{"compound": "Fe6 Li9 O32 P8 V1", "space_group": "Pm, no. 6", "method": "r2SCAN+U", "remark": "the magnetic order is undecided", "net magnetic moment [μB/atom]": 0.04}
{"compound": "C2 Ni1 W2", "space_group": "Pnma, no. 62", "method": "r²SCAN", "density [g/cm³]": 14.32, "energy above competing phases [meV/atom]": 332, "cohesive energy [eV/atom]": 6.97, "states at Fermi level [per eV per atom]": 0.38}
{"compound": "Ag3 Ba3 V4", "space_group": "C2/m, no. 12", "method": "r²SCAN", "net magnetic moment [μB/atom]": 0.06}
{"compound": "Mn1 O2", "space_group": "Pbcn, no. 60", "lab value": "Mn1 O2 (pyrolusite, P42/mnm): density = 5 g/cm³", "method": "r2SCAN+U", "density [g/cm³]": 5.28}